{"compound": "cubic TaTcIrAl", "space_group": "#216", "system": "(110) face, 13.1 Å film", "method": "HSE06", "remark": "doubtful: it includes the strain energy of another functional's geometry", "surface energy [J/m²]": 3.16}
{"compound": "rhombohedral VMo6", "space_group": "#166", "system": "(10-11) face, 11.2 Å film", "method": "SevenNet-0 (machine-learned potential)", "surface energy [J/m²]": 3.00}
{"compound": "trigonal Ti3TaGa2C2", "space_group": "#156", "system": "(11-20) face, 6.1 Å film", "method": "PET-OMat-S (machine-learned potential)", "surface energy [J/m²]": 2.30}
{"compound": "WPd3", "space_group": "Pmmn", "system": "(100) surface, 6.8 Å film", "method": "MS-PBEl", "remark": "doubtful: it includes the strain energy of another functional's geometry", "surface energy [J/m²]": 2.01}
{"compound": "Pt2B", "space_group": "P63/mmc", "system": "(10-11) surface, 9.8 Å film", "method": "PBEsol", "surface energy [J/m²]": 1.39}
{"compound": "monoclinic CaYO2Cl", "space_group": "#12", "system": "(010) face, 5.9 Å film", "method": "SevenNet-l3i5 (machine-learned potential)", "surface energy [J/m²]": 0.72}
{"compound": "Mo3IrPt2", "space_group": "P2/m", "system": "(001) surface, 13.3 Å film", "method": "PET-OMAD-S (machine-learned potential)", "surface energy [J/m²]": 2.38}
{"compound": "trigonal Cu2FeAlO4", "space_group": "#164", "system": "(10-10) face, 9.8 Å film", "method": "r2SCAN+rVV10", "remark": "doubtful: it includes the strain energy of another functional's geometry", "surface energy [J/m²]": 1.09}
{"compound": "Rh2Pt", "space_group": "I4/mmm", "system": "(001) surface, 11.5 Å film", "method": "PET-OMAD-S (machine-learned potential)", "surface energy [J/m²]": 2.83}
{"compound": "tetragonal Ta2Ru", "space_group": "#139", "system": "(001) face, 4.8 Å film", "method": "HSE06", "remark": "doubtful: it includes the strain energy of another functional's geometry", "surface energy [J/m²]": 3.87}
{"compound": "hexagonal LaBr3", "space_group": "P63/m", "system": "(0001) surface, 11.1 Å film", "method": "HSE06", "surface energy [J/m²]": 0.28}
{"compound": "monoclinic Ga3PAs2", "space_group": "#5", "system": "(100) face, 11.8 Å film", "method": "MACE-MPA-0 (machine-learned potential)", "surface energy [J/m²]": 0.64}
{"compound": "Ti2VN3", "space_group": "P21/m", "system": "(010) surface, 4.4 Å film", "method": "r2SCAN", "remark": "doubtful: it includes the strain energy of another functional's geometry", "surface energy [J/m²]": 2.90}
{"compound": "tetragonal ScPd2In7", "space_group": "#139", "system": "(100) face, 9.0 Å film", "method": "LDA", "remark": "doubtful: it includes the strain energy of another functional's geometry", "surface energy [J/m²]": 1.07}
{"compound": "orthorhombic HfZr2Rh3", "space_group": "#71", "system": "(001) face, 14.9 Å film", "method": "HSE06", "remark": "doubtful: it includes the strain energy of another functional's geometry", "surface energy [J/m²]": 1.65}
{"compound": "rhombohedral Mg4IrRh3", "space_group": "#166", "system": "(10-10) face, 6.3 Å film", "method": "SevenNet-l3i5 (machine-learned potential)", "surface energy [J/m²]": 1.62}
{"compound": "orthorhombic Sr3Al2Sn2", "space_group": "#71", "system": "(100) face, 11.1 Å film", "method": "HSE12s", "remark": "doubtful: it includes the strain energy of another functional's geometry", "surface energy [J/m²]": 0.90}
{"compound": "AuBi2Te", "space_group": "R-3m", "system": "(11-20) surface, 8.3 Å film", "method": "SOGGA", "surface energy [J/m²]": 0.60}
{"compound": "monoclinic LaIn3Bi2", "space_group": "#15", "system": "(001) face, 13.8 Å film", "method": "PBEsol", "surface energy [J/m²]": 0.41}
{"compound": "orthorhombic MgYRh", "space_group": "#62", "system": "(001) face, 12.7 Å film", "method": "SevenNet-0 (machine-learned potential)", "surface energy [J/m²]": 1.00}
{"compound": "orthorhombic InGa2AsSb2", "space_group": "#44", "system": "(010) face, 12.9 Å film", "method": "r2SCAN+D4", "surface energy [J/m²]": 0.62}
{"compound": "RbMnO4", "space_group": "Pnma", "system": "(001) surface, 11.4 Å film", "method": "r2SCAN", "surface energy [J/m²]": 0.14}
{"compound": "monoclinic BaCF", "space_group": "#12", "system": "(010) face, 10.8 Å film", "method": "mBEEF", "remark": "doubtful: it includes the strain energy of another functional's geometry", "surface energy [J/m²]": 0.55}
{"compound": "trigonal BaLaPd2Sb2", "space_group": "#164", "system": "(11-20) face, 6.8 Å film", "method": "r2SCAN+SOC", "remark": "doubtful: it includes the strain energy of another functional's geometry", "surface energy [J/m²]": 0.96}